First-principles data

| Crystal | Space group | Case | Theory | Remark | Result |
|---|---|---|---|---|---|
| tetragonal YHfGe | P4/nmm | $\mathrm{Y_{Hf}}^{0}$ defect, 24-atom cell | r²SCAN | - | mean outward displacement of first-shell atoms from the defect site 0.056 Å; largest displacement of a host atom 0.057 Å |
| Ir2In3 | P-3m1 | - | HSE | doubtful: it includes the strain energy of another functional's geometry | enthalpy of formation -0.25 eV/atom |